First-principles data

crystal	case	theory	remark	¹¹⁵In quadrupolar coupling constant C_Q [MHz]
amorphous InGaZnO4 with a low mass density of 5.24 g cm⁻³	In atom (bonded to 4 O; 3.10 Å from the defect) at an O vacancy (charge +2; the missing O was bonded to 2 In, 1 Ga and 1 Zn; nearest metals Zn at 1.9 Å, Ga at 2.0 Å, In at 2.3 Å, In at 3.1 Å and In at 3.6 Å)	HSE06 on r²SCAN geometries	such values missed their lab check, which had only other elements; a learned potential made the glass; includes a lasting rearrangement of the glass	-208